{"formula": "Co2ScO6", "sg": "P-31m", "case": "on the lattice of Co2BiO6", "xc": "r2SCAN meta-GGA", "density of states within about 0.2 eV of the Fermi level [states/eV per atom]": 0.579, "spin polarisation near the Fermi level [%]": -100, "largest spin moment on one atom [μB]": 0.780}
{"formula": "IrCo2RuSi4", "sg": "Pmmm", "xc": "MVS", "density of states within about 0.2 eV of the Fermi level [states/eV per atom]": 0.477}
{"formula": "VPd5", "sg": "Cmmm", "case": "-2.4% biaxial strain in the (100) plane", "xc": "PBEsol+SOC", "density of states within about 0.2 eV of the Fermi level [states/eV per atom]": 1.015, "largest spin moment on one atom [μB]": 0.690, "largest orbital moment on one atom, in size [μB]": 0.010}
{"formula": "ε-Ti2N", "sg": "P42/mnm", "case": "+4.5% shear strain between [110] and [001]", "xc": "r2SCAN meta-GGA", "density of states within about 0.2 eV of the Fermi level [states/eV per atom]": 0.456, "energy relative to the unstrained cell [meV/atom]": 11.94, "shear stress [GPa]": 6.900}
{"formula": "Cr4WC4N", "sg": "R-3m", "xc": "HSE06 hybrid DFT", "density of states within about 0.2 eV of the Fermi level [states/eV per atom]": 0.308, "spin polarisation near the Fermi level [%]": 78.36, "largest spin moment on one atom [μB]": 2.554}
{"formula": "NaNbF3", "sg": "Imma", "xc": "N12", "remark": "doubtful: a missing or small moment may come from starting with too little spin, or none", "density of states within about 0.2 eV of the Fermi level [states/eV per atom]": 0.669}
{"formula": "Mg3Ag2P2S", "sg": "P4/mmm", "case": "at 12 GPa", "xc": "LAK", "density of states within about 0.2 eV of the Fermi level [states/eV per atom]": 0.360}
{"formula": "Ni3AgCuGa3", "sg": "Pmm2", "case": "+0.75% biaxial strain in the (100) plane", "xc": "SG4", "density of states within about 0.2 eV of the Fermi level [states/eV per atom]": 0.498}
{"formula": "Ta3MoN2", "sg": "P3m1", "case": "+3% biaxial strain in the (0001) plane, other dimensions held", "xc": "r2SCAN+SOC", "density of states within about 0.2 eV of the Fermi level [states/eV per atom]": 0.541, "energy relative to the unstrained cell [meV/atom]": 39.28, "mean in-plane stress, positive in tension [GPa]": 14.83}
{"formula": "FeNi4Zn3", "sg": "P4/mmm", "case": "+2% biaxial strain in the (001) plane, other dimensions held", "xc": "GGA-PBEsol", "density of states within about 0.2 eV of the Fermi level [states/eV per atom]": 0.553, "spin polarisation near the Fermi level [%]": -34.45, "largest spin moment on one atom [μB]": 2.685, "magnetocrystalline anisotropy (positive for an easy axis) [meV/atom]": 0.008, "magnetocrystalline anisotropy per volume (positive for an easy axis) [MJ/m³]": 0.114, "orbital moment of the most magnetic element [μB]": 0.066}
{"formula": "PdNiSn", "sg": "P-62m", "xc": "HSE06 hybrid DFT", "remark": "doubtful", "density of states within about 0.2 eV of the Fermi level [states/eV per atom]": 0.259}
{"formula": "Ti4N3O", "sg": "Cmmm", "xc": "HSE06 hybrid DFT", "density of states within about 0.2 eV of the Fermi level [states/eV per atom]": 0.277}